Simulation summary

Formula, Symmetry, Functional, Result, observed
cubic AlN (aluminum nitride), F4̄3m, optB86b-vdW, bulk modulus 199 GPa, "AlN (P63mc): bulk modulus 201 GPa (ceramic, hot pressed, 1% porosity)"
Si (silicon), -, GGA-PBE, G_VRH 62.12 GPa; E_Hill 151.1 GPa; stiffness matrix element C11 152.6 GPa; stiffness matrix element C12 56.69 GPa; stiffness matrix element C44 73.89 GPa, "shear modulus 66.6 GPa (isotropic aggregate from single-crystal data), Young's modulus 165 GPa, C11 165.77 GPa (diamond structure, 298 K), C12 63.94 GPa (diamond, single crystal), C44 79 GPa (A4 (diamond), single crystal)"
tetragonal Y₂Si₃P₄O₃, P4̄2₁m, GGA-PBE, reciprocal of the direction-averaged inverse hole effective mass 0.860 m₀, -
MgGeN2, R3m, PET-OMAD-S+D3(BJ) (machine-learned potential), lowest zone-center optical phonon frequency (negative if imaginary) 134.8 cm⁻¹, -